DFT results

[HSE06] TlCuUS4 (P2_1/m): computed band gap = 0.00 eV
[HSE06] K2Cu2USe4 (C2/m): computed band gap = 1.69 eV
[r2SCAN] CaLaPd4Al2 (P-6m2): Ca 3d projected DOS at the Fermi level (states/eV per Ca atom) = 0.29, La 5d projected DOS at the Fermi level (states/eV per La atom) = 0.84, La 4f projected DOS at the Fermi level (states/eV per La atom) = 0.079, Pd 4d projected DOS at the Fermi level (states/eV per Pd atom) = 0.16, Al 3p projected DOS at the Fermi level (states/eV per Al atom) = 0.63
[r2SCAN] Y8RhIn3 (P6_3mc): shortest Y–Rh distance = 2.77 Å, shortest Y–In distance = 3.08 Å
[r2SCAN] NbSb2 (C2/m): minimum Sb–Sb interatomic distance = 2.81 Å, shortest Nb–Sb distance = 2.85 Å
[r²SCAN+rVV10] BiSbAs2 (Pm): compression modulus = 44 GPa
[r2SCAN] La2Au4Al3Si (P-4m2): volume-normalised absorption cross-section of a small spherical particle in water over 400–700 nm = 19 μm²/μm³, volume-normalised absorption cross-section of a small spherical particle in water over 700–1350 nm = 7.0 μm²/μm³
[r²SCAN+U shifted to the HSE06 gap] FrLiMoO4 (F-43m): refractive index n (λ → ∞) = 1.71, high-frequency dielectric constant ε_∞ = 2.93, refractive index at 589 nm = 1.74, Abbe's number = 35, absorption threshold for vertical transitions at α = 1 μm⁻¹ = 5.98 eV, computed absorption onset relative to the band gap = 0.04 eV
[HSE06] Cs2CuF4 (Cmce): max abs(m) in Cu atomic spheres = 0.81 μB
[r2SCAN] MnFe2Co3 (P4/mmm): avg. Bader charge (Mn) = 0.46 e, avg. Bader charge (Fe) = 0.27 e, avg. Bader charge (Co) = -0.33 e
[HSE06] RbMgTiBr6 (C2/c): computed band gap = 2.65 eV
[r2SCAN] Ba3Pd2Sn7 (Cmmm), 119Sn Mössbauer spectrum: average Mössbauer isomer shift (IS) referenced to CaSnO3 or SnO2 = 2.29 mm/s
[r²SCAN+rVV10 shifted to the HSE06 gap] RbKMgCl4 (I4mm): absorption threshold for vertical transitions at α = 1 μm⁻¹ = 6.62 eV, computed absorption onset relative to the band gap = 0.26 eV, absorption threshold for vertical transitions at α = 10 μm⁻¹ = 7.27 eV, direct optical absorption coefficient α at λ = 589 nm = 0.00 per μm, ideal solar cell efficiency η (thickness L = 0.5 μm, direct absorption) = 0.0 %
[r²SCAN+rVV10] C16H16BFeP (P-1): energy above the convex hull = 235 meV per atom, cohesion energy = 4.96 eV atom⁻¹, theoretical density = 1.52 g/cm3
[r2SCAN] α-LiAlH4 (P2_1/c): m* of holes at 12° from the c-axis = 0.73 m₀, hole effective mass along [010] = 1.0 m₀, hole effective mass at 12° from the normal to the bc plane = 2.3 m₀
[r2SCAN] ScAgGe (P-62m): scandium 3d occupation number per atom = 1.8, Sc 3d-band center vs. E_F (occupied states) = -2.20 eV, silver 4d occupation number per atom = 9.7, Ag 4d-band center vs. E_F (occupied states) = -5.64 eV, germanium 4s occupation number per atom = 1.5, Ge 4s-band center vs. E_F (occupied states) = -9.16 eV